{"formula": "Ba3LaInSe6", "sg": "R-3c", "xc": "r2SCAN+rVV10", "root mean square atomic displacement (Ba, ∥ c, 298 K) [angstrom]": 0.106, "298 K rms displacement ⟨u_⊥c²⟩^(1/2) of barium atoms [angstrom]": 0.106, "root mean square atomic displacement (La, ∥ c, 298 K) [angstrom]": 0.085, "298 K rms displacement ⟨u_⊥c²⟩^(1/2) of lanthanum atoms [angstrom]": 0.102, "root mean square atomic displacement (In, ∥ c, 298 K) [angstrom]": 0.087, "298 K rms displacement ⟨u_⊥c²⟩^(1/2) of indium atoms [angstrom]": 0.102}
{"formula": "FeZrSbO6", "sg": "P312", "xc": "r2SCAN+U and HSE06", "static ε_r": 22.0}
{"formula": "LiDyGe", "sg": "P-62m", "case": "conduction electrons", "xc": "HSE06", "thermoelectric power (TEP) at 600 K with doping of 1e+18 per cubic centimetre [μV/K]": -33, "thermoelectric power (TEP) at 600 K with doping of 1e+19 per cubic centimetre [μV/K]": -37, "thermoelectric power (TEP) at 600 K with doping of 1e+20 per cubic centimetre [μV/K]": -59, "thermoelectric power (TEP) at 600 K with doping of 1e+21 per cubic centimetre [μV/K]": -23}
{"formula": "Mn3CrS6", "sg": "R-3", "case": "at 300 K", "xc": "r2SCAN", "median free path of the heat carriers [nm]": 16, "median group velocity v_g of the heat carriers [km s⁻¹]": 2.8, "median lifetime of heat-carrying phonons [ps]": 5.4}
{"formula": "YScO2Se", "sg": "P2_1/m", "case": "T/K = 300", "xc": "r2SCAN", "force from third-order IFCs as % of that from second-order IFCs at classical thermal displacements": 15, "4ph percentage of the scattering rate of heat-carrying modes": 5, "percentage of lattice thermal conductivity from wave-like tunnelling": 3}
{"formula": "PtSn4", "sg": "Ccce", "xc": "r2SCAN", "1D u_rms(Pt) at 0 K [angstrom]": 0.033, "1D u_rms(Sn) at 0 K [angstrom]": 0.040}
{"formula": "Cd4BeS5", "sg": "I-4", "xc": "r2SCAN", "high-frequency dielectric constant ε_∞": 5.45, "ionic dielectric constant ε_ion": 3.67, "refractive index n": 2.33, "birefringence magnitude": 0.009, "reflectivity below the band gap": 0.160, "optical polarizability [Å³ per formula unit]": 32.3}
{"formula": "K4BaBr6", "sg": "Cmcm", "xc": "r2SCAN and r2SCAN+rVV10", "high-frequency dielectric constant ε_∞": 2.67, "refractive index n": 1.63, "birefringence magnitude": 0.026, "reflectivity below the band gap": 0.058, "optical polarizability [Å³ per formula unit]": 33.3, "highest longitudinal-optic (LO) polar mode frequency [1/cm]": 174}